Computed values

compound, system, method, remark, result
S at the coincidence interface of Ir(111) with Ti(0001), "one solute atom per 1.02 nm², matched at 16:13 surface cells, rotated by 13.9°, Ti strained by 2.7% and 2.7%", DFT-r2SCAN, "not checked against measurements; an idealized interface, with no sites tried inside the Ti; the interface's composition is only metastable; a lower structure may exist; a lower, rearranged form isn't counted; the conductor would break within itself first", free-surface segregation energy from a substitutional site in bulk Ir (negative if bound) (solute on the Ir fracture surface) -5.02 eV
"Mn at the Ir/β-Si3N4 coincidence phase boundary, (111) plane of Ir against (0001) plane of β-Si3N4", "A = 1.60 nm² per solute, coincidence lattice of 25:3 surface meshes, azimuthal rotation 30°, Si3N4 strained by 3.2% and 3.2%", DFT-r2SCAN, "not checked against measurements; an idealized interface, with no sites tried inside the Si3N4; includes a transfer of charge that parted faces wouldn't have", free-surface segregation energy from a substitutional site in bulk Ir (negative if bound) (solute on the Si3N4 fracture surface) 0.05 eV
O at the coincidence heterointerface of Ir(111) on Si-terminated 3C-SiC(111), "A = 0.77 nm² per solute, coincidence lattice of 4:3 surface meshes, azimuthal rotation 30°, SiC strained by 1.9% and 1.9%", DFT-r2SCAN, "not checked against measurements; an idealized interface, with no sites tried inside the SiC; the conductor would break within itself first; includes a transfer of charge that parted faces wouldn't have", free-surface segregation energy from a substitutional site in bulk Ir (negative if bound) (solute on the SiC fracture surface) -5.50 eV
P solute at the Σ5(210)[001] STGB in fcc Ir, one impurity atom per 0.83 nm², DFT-r2SCAN, not checked against measurements; the fracture surfaces are metastable, free-surface segregation energy from a substitutional site in bulk Ir (negative if bound) (solute left where the cleavage finds it) -3.70 eV
interfacial F at coincident Ir(111)/TiN(001), "A = 1.02 nm² per solute, coincidence lattice of 16:11 surface meshes, azimuthal rotation 4.3°, TiN strained by 3.6% and 0.3%", DFT-r2SCAN, "not checked against measurements; an idealized interface, with no sites tried inside the TiN", free-surface segregation energy from a substitutional site in bulk Ir (negative if bound) (solute on the TiN fracture surface) -6.28 eV
"interfacial Th in the Ir(111)/N-TaN(0001) coincidence interface (N-terminated TaN, WC structure type)", "A = 1.02 nm² per solute, coincidence lattice of 16:13 surface meshes, azimuthal rotation 13.9°, TaN strained by 2.7% and 2.7%", DFT-r2SCAN, "not checked against measurements; an idealized interface, with no sites tried inside the TaN; the fracture surfaces are metastable", free-surface segregation energy from a substitutional site in bulk Ir (negative if bound) (solute on the TaN fracture surface) -5.62 eV
W segregant at the O-terminated Ir(111)/SiO2(0001) coincidence interface (SiO2 as α-quartz), "A = 0.83 nm² per solute, coincidence lattice of 13:4 surface meshes, azimuthal rotation 13.9°, SiO2 strained by -0.4% and -0.4%", DFT-r2SCAN, "not checked against measurements; an idealized interface, with no sites tried inside the SiO2; the partner has distorted; the fracture surfaces are metastable; the bare oxygen-rich face may have a lower form", free-surface segregation energy from a substitutional site in bulk Ir (negative if bound) (solute on the Ir fracture surface) -0.45 eV
Th at the coincidence interface of Ir(111) with bcc Ta(110), "area per solute 0.77 nm², surface cell ratio 6:5, relative rotation 19.5°, residual Ta strain 0.8% / -1.3%", DFT-r2SCAN, "not checked against measurements; an idealized interface, with no sites tried inside the Ta; the conductor would break within itself first", free-surface segregation energy from a substitutional site in bulk Ir (negative if bound) (solute on the Ir fracture surface) -4.45 eV
solute S at the coherent Ir(111)/Ru(0001) heterointerface, "area per solute 0.77 nm², surface cell ratio 1:1, relative rotation 0°, residual Ru strain 0.5% / 0.5%", DFT-r2SCAN, "not checked against measurements; an idealized interface, with no sites tried inside the Ru; the conductor would break within itself first", free-surface segregation energy from a substitutional site in bulk Ir (negative if bound) (solute on the Ir fracture surface) -5.02 eV
Th segregant at the Al-terminated Ir(111)/α-Al2O3(0001) coincidence interface, "A = 0.77 nm² per solute, coincidence lattice of 3:1 surface meshes, azimuthal rotation 30°, Al2O3 strained by -1.1% and -1.1%", DFT-r2SCAN, "not checked against measurements; an idealized interface, with no sites tried inside the Al2O3; the cell's two interfaces act on each other across the thin layer", free-surface segregation energy from a substitutional site in bulk Ir (negative if bound) (solute on the Ir fracture surface) -4.43 eV